Calculated properties

Q: What does AM05 give for Al4TaC5 (I4/m)?
A: The near-Fermi-level density of states (DOS, window half-width ≈ 0.2 eV) is 0.485 states/eV per atom.

Q: What does DFT-r2SCAN give for Ge1 Ti2 (I4/mcm)?
A: The near-Fermi-level density of states (DOS, window half-width ≈ 0.2 eV) is 0.463 states/eV per atom.

Task: estimate the DFT-HSE06 result for CaMg (Pnma).
Answer: near-Fermi-level density of states (DOS, window half-width ≈ 0.2 eV) 0.564 states/eV per atom

Q: What does DFT (LDA) give for Ag3 Cu1 Se2 (R32) (-1% biaxial strain in the (11-20) plane)?
A: The near-Fermi-level density of states (DOS, window half-width ≈ 0.2 eV) is 0.048 states/eV per atom, the strain energy per atom is 1.343 meV per atom and the ⟨σ∥⟩ (tension positive) is -1.123 GPa.

Task: estimate the DFT-PBEsol result for CoInRu4 (Pm) (on the lattice of CoInNi4).
Answer: near-Fermi-level density of states (DOS, window half-width ≈ 0.2 eV) 1.058 states/eV per atom

Q: What does HSE12s give for YCrPt6 (P4/mmm)?
A: The near-Fermi-level density of states (DOS, window half-width ≈ 0.2 eV) is 0.546 states/eV per atom, the degree of spin polarisation around EF is 42.33 % and the highest spin moment of any atom is 3.466 Bohr magnetons.

Task: estimate the DFT-HSE06 result for Ge1 Ni1 (F-43m).
Answer: near-Fermi-level density of states (DOS, window half-width ≈ 0.2 eV) 0.392 states/eV per atom and avg. Fermi velocity vF 10.74 10⁵ m/s

Q: What does HSE03 give for Co1 Fe1 Pd2 (Imm2)?
A: The near-Fermi-level density of states (DOS, window half-width ≈ 0.2 eV) is 0.499 states/eV per atom, the degree of spin polarisation around EF is -55.10 % and the highest spin moment of any atom is 3.480 Bohr magnetons.

Task: estimate the DFT-r2SCAN result for Ba1 Si1 Zn1 (P6₃/mmc) (-1.2% biaxial strain in the (10-10) plane).
Answer: near-Fermi-level density of states (DOS, window half-width ≈ 0.2 eV) 0.218 states/eV per atom, strain energy per atom 2.809 meV per atom and ⟨σ∥⟩ (tension positive) -1.353 GPa

Q: What does DFT-HSE06 give for Bi2 Hg1 Sn1 (Fm-3m) (at 4.5 GPa) (remark: doubtful)?
A: The near-Fermi-level density of states (DOS, window half-width ≈ 0.2 eV) is 0.455 states/eV per atom and the avg. Fermi velocity vF is 11.91 10⁵ m/s.

Q: What does mBEEF give for Cr1 Ni6 Sn1 (P4/mmm) (+2% uniaxial strain along [001])?
A: The near-Fermi-level density of states (DOS, window half-width ≈ 0.2 eV) is 0.969 states/eV per atom, the degree of spin polarisation around EF is 1.60 % and the highest spin moment of any atom is 2.584 Bohr magnetons.

Q: What does DFT (LDA) give for MgLa2CoC (P4/mmm)?
A: The near-Fermi-level density of states (DOS, window half-width ≈ 0.2 eV) is 0.696 states/eV per atom.

Task: estimate the rev-vdW-DF2 result for NbSnPtS6 (P3m1) (at 1 GPa).
Answer: near-Fermi-level density of states (DOS, window half-width ≈ 0.2 eV) 0.272 states/eV per atom

Q: What does DFT-HSE06 give for Hf3 Nb3 Pt2 (Pmm2) (-3% uniaxial strain along [010])?
A: The near-Fermi-level density of states (DOS, window half-width ≈ 0.2 eV) is 0.389 states/eV per atom, the strain energy per atom is 17.00 meV per atom and the longitudinal stress in uniaxial tension (+) or compression (−) is -10.21 GPa.

Q: What does rVV10 give for La1 Pd1 (Pnma) (on the lattice of PuPd)?
A: The near-Fermi-level density of states (DOS, window half-width ≈ 0.2 eV) is 0.786 states/eV per atom.

Q: What does BEEF-vdW give for Cd1 Ga3 (Cmmm) (+1% uniaxial strain along [010])?
A: The near-Fermi-level density of states (DOS, window half-width ≈ 0.2 eV) is 0.405 states/eV per atom and the longitudinal stress in uniaxial tension (+) or compression (−) is 0.428 GPa.

Task: estimate the WC result for Cr1 Zr5 (Cmmm).
Answer: near-Fermi-level density of states (DOS, window half-width ≈ 0.2 eV) 1.554 states/eV per atom, degree of spin polarisation around EF -17.61 % and highest spin moment of any atom 2.291 Bohr magnetons

Q: What does TPSS give for Se1 V2 (P4/nmm) (+1.6% uniaxial strain along [001])?
A: The near-Fermi-level density of states (DOS, window half-width ≈ 0.2 eV) is 0.838 states/eV per atom.

Task: estimate the DFT-r2SCAN result for Ga2 Pb1 Pt2 (P6₃/mmc).
Answer: near-Fermi-level density of states (DOS, window half-width ≈ 0.2 eV) 0.333 states/eV per atom

Q: What does DFT-r2SCAN give for D0a TaNi₃ (+1% uniaxial strain along [100])?
A: The near-Fermi-level density of states (DOS, window half-width ≈ 0.2 eV) is 0.586 states/eV per atom, the strain energy per atom is 1.106 meV per atom and the longitudinal stress in uniaxial tension (+) or compression (−) is 3.064 GPa.

Q: What does MS1 give for P1 W1 (Fm-3m)?
A: The near-Fermi-level density of states (DOS, window half-width ≈ 0.2 eV) is 0.998 states/eV per atom, the avg. Fermi velocity vF is 5.843 10⁵ m/s and the relative energy E_rel (reference: Pnma structure) is 885.6 meV per atom.

Q: What does DFT (LDA) give for purple plague (AuAl2) (Fm-3m) (+1.5% shear strain between [001] and [110])?
A: The near-Fermi-level density of states (DOS, window half-width ≈ 0.2 eV) is 0.294 states/eV per atom and the avg. Fermi velocity vF is 11.27 10⁵ m/s.

Task: estimate the DFT-HSE06 result for Bi4 Se1 Te5 (Imm2).
Answer: near-Fermi-level density of states (DOS, window half-width ≈ 0.2 eV) 0.527 states/eV per atom

Task: estimate the WC result for monoclinic NbTe2 (C2/m) (+4.5% biaxial strain in the (010) plane, other dimensions held).
Answer: near-Fermi-level density of states (DOS, window half-width ≈ 0.2 eV) 0.496 states/eV per atom